compound & space group & case & lab value & theory & remark & result \\
\hline
Ni3MoAl2B4 (nickel molybdenum aluminum boride) & Cm & - & - & vdW-DF & - & density of states within about 0.4 eV of the Fermi energy 0.326 states/eV per atom \\
stannite-type Cu2CdGeTe4 & - & Sn-on-Cd substitution, 1 in 5 & - & AM05 & doubtful: it includes the strain energy of another functional's geometry & substitution energy 0.89 eV \\
Mo-Ni-Cu compound MoNi2Cu & P4/mmm & Co-on-Ni substitution, 1 in 16 & - & HSE06 & - & density of states within about 0.4 eV of the Fermi energy 0.477 states/eV per atom \\
Co-Ni-Cu compound CoNiCu3 & R3m & (11-20) facet, 7.4 Å film & - & AM05 & - & WF 4.17 eV \\
In4GaP5 (indium gallium phosphide) & I-4m2 & - & Ga0.2In0.8P (alloy, F-43m): band gap = 1.54 eV (single crystal, 300 K, direct, absorption) & HSEsol & - & calculated VBM–CBM gap 1.39 eV \\
CoPtCu12 & R-3 & - & - & PBEsol & not the ground state & V/N 11.6 Å3/atom \\
Ti2TaW2N5 (titanium tantalum tungsten nitride) & P3m1 & - & - & r²SCAN+D3(BJ) & - & density of states within about 0.4 eV of the Fermi energy 0.412 states/eV per atom \\
LaBrI2 & - & S-on-Br substitution in a sheet, 1 in 8 & - & SCAN+rVV10 & - & total spin magnetic moment of the cell 1 μ_B \\
ZrP & R3m & - & - & PBEsol & - & density of states within about 0.4 eV of the Fermi energy 0.274 states/eV per atom \\
MgHgSe2 (magnesium mercury selenide) & I-42d & neutral Mg vacancy, 32-atom cell, from the pure elements & - & MACE-MPA-0 (machine-learned potential) & - & ΔEf 3.38 eV \\
Ti2W4CN5 & P3m1 & neutral N vacancy (site 1 of 5), 48-atom cell & - & PBEsol & - & density of states within about 0.4 eV of the Fermi energy 0.387 states/eV per atom \\
Y4SiPSe2 & P2/m & - & - & r2SCAN & - & V/N 24.2 Å3/atom \\